Simulation summary

Formula  System  Functional  Remark  log10 of the site-normalized net reaction rate in s⁻¹ at 150 °C, with competing channels neglected  log10 of the site-normalized net reaction rate in s⁻¹ at 250 °C, with competing channels neglected  log10 of the site-normalized net reaction rate in s⁻¹ at 350 °C, with competing channels neglected
bare Ru(0001) slab  reaction HfCp(NMe2)3 → C11H22HfN3* + H* (by C-H scission; HfCp(NMe2)3 = (cyclopentadienyl)tris(dimethylamido)hafnium) at a full inhibitor layer of butyltrihydroxysilane (bound by Si(nBu)(OH)3 → SiC4H11O3* + ½ H2; 5.1 per nm²), less one molecule per cell,, supercell area 1.57 nm², p_gas = 10 Pa  transition-state theory on optB88-vdW//r2SCAN+rVV10  not checked against measurements; a higher saddle may lie on the way; a product has no bond to the surface, and might desorb; an unconfirmed saddle; assumes that the H is carried off; the reference layer relaxed to a lower form; with estimated vibrations  -28.6  -24.5  -21.7